V2Sb in I4/mmm by DFT-r2SCAN => magnetic moment per atom 0.00 Bohr magnetons per atom
Y11Al20CrO48 in F222 by DFT-r2SCAN (remark: the magnetic order is undecided) => magnetic moment per atom 0.04 Bohr magnetons per atom
SrMg8Al4 in I4/mmm by DFT-r2SCAN => magnetic moment per atom 0.00 Bohr magnetons per atom
Ca27(SO)(O2)26 in I4mm by DFT-r2SCAN => magnetic moment per atom 0.00 Bohr magnetons per atom
gamma2-Al8Mn5 by DFT-r2SCAN (remark: the magnetic order is undecided) => magnetic moment per atom 0.28 Bohr magnetons per atom
SmZn2Ga2 in I4/mmm by DFT-r2SCAN (remark: 4f moments left out) => magnetic moment per atom 0.00 Bohr magnetons per atom
Y3SbO6 in R-3 by DFT-r2SCAN => magnetic moment per atom 0.00 Bohr magnetons per atom
Sr24HfSn3O32 in Pm-3m by r2SCANh => magnetic moment per atom 0.00 Bohr magnetons per atom
In2ZnTe4 in I-4, #82 by DFT-r2SCAN => magnetic moment per atom 0.00 Bohr magnetons per atom
SmVO4 in I41/a by DFT-HSE06 (remark: 4f moments left out) => magnetic moment per atom 0.00 Bohr magnetons per atom
La11Au12SiBi16 in P1, #1 by HSEsol => magnetic moment per atom 0.00 Bohr magnetons per atom
SnNi6Cr in P-6m2, #187 by DFT-r2SCAN => magnetic moment per atom 0.09 Bohr magnetons per atom
BeBa7Ge8O24 in P1, #1 by DFT-HSE06 => magnetic moment per atom 0.00 Bohr magnetons per atom
La3Ga5SiO14 in P3 by DFT-r2SCAN => magnetic moment per atom 0.00 Bohr magnetons per atom
HgPrCsSe3 in Cmcm, #63 by r2SCAN+rVV10 (remark: 4f moments left out) => magnetic moment per atom 0.00 Bohr magnetons per atom
V4Ni2O9 in P-3c1, #165 by DFT-r2SCAN => magnetic moment per atom 0.13 Bohr magnetons per atom